Aluminum replacing tin adjacent to nitrogen replacing oxygen in rutile tin(IV) oxide (charge -1, spin 1/2, about C2v symmetry, nucleus: Sn with 5 O at 2.07 to 2.09 Å and 1 N at 2.11 Å, 2.11 Å from the atom with the most spin, mean of 2 alike) was studied in hybrid DFT (HSE06) (remark: the isotropic part lacks core polarization), where its isotropic component of the tin-119 hyperfine tensor equals 473 MHz and its ¹¹⁹Sn dipolar hyperfine coupling T (A∥ = a_iso + 2T) equals 11.5 MHz.